Q: What does r²SCAN+rVV10 give for Ba₇Ag₂Bi (Cmc2₁)?
A: The enthalpy of formation is -0.38 eV per atom.

Task: estimate the DFT-r2SCAN result for Cu₂SiS₃ (C2).
Answer: net magnetic moment μ 0.00 Bohr magnetons per atom